DFT results

r2SCAN gives tetragonal YHf<sub>2</sub>Rh<sub>3</sub> [P4/mmm] a density of electronic states g(E) within roughly 0.2 eV on either side of the Fermi level of 0.737 states/eV per atom.

PBEsol predicts that a (110)-oriented monoclinic Ni<sub>5</sub>As surface [C2/m] (slab thickness = 8.1 Å) has a density of electronic states g(E) within roughly 0.2 eV on either side of the Fermi level of 1.536 states/eV per atom.

PBEsol gives a (100)-oriented monoclinic Rh<sub>6</sub>CoPt<sub>2</sub> surface [C2/m] (slab thickness = 21.6 Å) a density of electronic states g(E) within roughly 0.2 eV on either side of the Fermi level of 1.499 states/eV per atom, a spin polarisation in the vicinity of the Fermi level of 1.87 % and a largest on-site spin moment of 1.849 Bohr magnetons.

PBEsol gives a thin film exposing the (10-10) face of Sr<sub>2</sub>Cu<sub>3</sub>Al<sub>6</sub> (thickness: approx. 13 Å, indexing: ordered cell, substitution: Ag for outermost Cu) (remark: doubtful) a density of electronic states g(E) within roughly 0.2 eV on either side of the Fermi level of 0.417 states/eV per atom.

r2SCAN gives a (100)-oriented tetragonal Sr<sub>2</sub>CuFeO<sub>3</sub>S surface [P4/nmm] (slab thickness = 3.8 Å) a density of electronic states g(E) within roughly 0.2 eV on either side of the Fermi level of 0.240 states/eV per atom, a spin polarisation in the vicinity of the Fermi level of -74.56 % and a largest on-site spin moment of 3.687 Bohr magnetons.

r2SCAN gives trigonal Ni<sub>2</sub>AgCuAl<sub>6</sub> [P3m1] a density of electronic states g(E) within roughly 0.2 eV on either side of the Fermi level of 0.183 states/eV per atom.

r2SCAN predicts that a (110)-oriented tetragonal Au<sub>5</sub>Zn<sub>4</sub>Al surface [P4/mmm] (slab thickness = 4.5 Å) has a density of electronic states g(E) within roughly 0.2 eV on either side of the Fermi level of 0.314 states/eV per atom.

PBEsol gives a (100)-oriented orthorhombic InAu<sub>3</sub>Sn surface [Pmmn] (slab thickness = 3.7 Å) (remark: doubtful) a density of electronic states g(E) within roughly 0.2 eV on either side of the Fermi level of 0.331 states/eV per atom.

r2SCAN gives a (11-20)-oriented rhombohedral calcium ruthenium trioxide surface [R-3c] (slab thickness = 5.5 Å) (remark: doubtful: the cell isn't fully relaxed) a density of electronic states g(E) within roughly 0.2 eV on either side of the Fermi level of 0.331 states/eV per atom, a spin polarisation in the vicinity of the Fermi level of -90.83 % and a largest on-site spin moment of 1.140 Bohr magnetons.

PBEsol gives a thin film exposing the (10-10) face of Nb<sub>2</sub>RuAl<sub>3</sub> (thickness: approx. 13 Å, indexing: ordered cell, substitution: Si for outermost Al) a density of electronic states g(E) within roughly 0.2 eV on either side of the Fermi level of 0.628 states/eV per atom.

HSEsol predicts that a (11-20)-oriented hexagonal ordered Ba<sub>0.75</sub>Sr<sub>0.25</sub> surface [P-6m2] (slab thickness = 6.4 Å) has a density of electronic states g(E) within roughly 0.2 eV on either side of the Fermi level of 1.461 states/eV per atom.

LDA gives a (110)-oriented monoclinic Y<sub>8</sub>Zn<sub>2</sub>In surface [C2/m] (slab thickness = 14.4 Å) a density of electronic states g(E) within roughly 0.2 eV on either side of the Fermi level of 1.178 states/eV per atom.

PBEsol predicts that a (110)-oriented orthorhombic Ti<sub>3</sub>Ge surface [Cmcm] (slab thickness = 10.0 Å) has a density of electronic states g(E) within roughly 0.2 eV on either side of the Fermi level of 1.040 states/eV per atom.

HSE06 predicts that a (10-10)-oriented trigonal LaScNi<sub>2</sub>Sn<sub>2</sub> surface [P-3m1] (slab thickness = 15.3 Å) has a density of electronic states g(E) within roughly 0.2 eV on either side of the Fermi level of 0.426 states/eV per atom.

HSE06 predicts that a (100)-oriented tetragonal Ru<sub>2</sub>CoAl<sub>3</sub> surface [P4/nmm] (slab thickness = 8.3 Å) has a density of electronic states g(E) within roughly 0.2 eV on either side of the Fermi level of 0.352 states/eV per atom.

HSE06 gives the (010) surface of Hf2Au8Zn [Immm] (9.8 Å film) a density of electronic states g(E) within roughly 0.2 eV on either side of the Fermi level of 0.324 states/eV per atom.